Crystal; Symmetry; System; Functional; Remark; Result
In2Ga2AsP2Sb; P2; -; sX-LDA; -; me* 0.05 m_e
Cu2Al2S3Te; C2; +2.25% biaxial strain in the (100) plane, other dimensions held; DSH; -; calculated Eg (direct) 2.894 eV
In3AlP3Sb; R3m; -; PET-OMAD-S (machine-learned potential); doubtful; "isotropic average of the lattice thermal conductivity tensor at room temperature 15.57 W/(m·K); κL (⊥ c, 300 K) 14.46 W/(m·K); phonon thermal conductivity along the c-axis at room temperature 17.80 W/(m·K); isotropic average of the lattice thermal conductivity tensor at room temperature in the absence of isotopic disorder 15.68 W/(m·K)"
LiScBaSSe₂; Cmcm, no. 63; (100) biaxial strain, ε = +2%; LDA; -; calculated Eg (direct) 1.395 eV
ordered TlCd₀.₅Zn₀.₅F₃; Fm3̄m, no. 225; -; HSE06; -; calculated Eg (direct) 5.235 eV
AlCu₂W; P4/mmm, no. 123; -; PET-OMAD-S (machine-learned potential); doubtful: it relaxed to a cell whose proportions differ from the given one's by over 8%; bulk elastic modulus 165 GPa
Pd₂ScY; Fm3̄m, no. 225; -; PBEsol; -; "elastic constant C44 28.34 GPa; unscreened plasma energy averaged over polarisation directions 6.393 eV; direction-averaged resistivity scaling figure of merit (ρ0λ) 8.445 10⁻¹⁶ Ω m²; Poisson's ratio from the Hill-averaged bulk and shear moduli 0.374; polycrystalline longitudinal elastic wave velocity vl 4.468 km/s; aggregate shear-wave velocity VS 2.006 km/s"
Al₂CoMo; P4/mmm, no. 123; -; SevenNet-l3i5 (machine-learned potential); "not the ground state; doubtful: it relaxed to a cell whose proportions differ from the given one's by over 8%"; volume 13.7 Å³ per atom